At the DFT-PBEsol level, MnFeNi₄ intermetallic (#47) shows a theoretical electronic band gap of 0.00 eV.
According to hybrid DFT (HSE06), gold aluminum indium selenide (AuAl₃In₂Se₈) (#81) (keeping the AgAl₃In₂Se₈ lattice) has a theoretical electronic band gap of 1.38 eV.
At the HISS level, molybdenum germanide (Mo₅Ge₃) (#140) (strained +0.75% in shear between [100] and [001]) shows a theoretical electronic band gap of 0.00 eV. Measurements on unstrained Mo5Ge3 (I4/mcm) find a band gap of 0 eV (metallic, no gap).
At the HSEsol+SOC level, Ru3PtNiAl5 (P4mm) (+1.5% shear strain between [001] and [100]) shows a theoretical electronic band gap of 0.00 eV.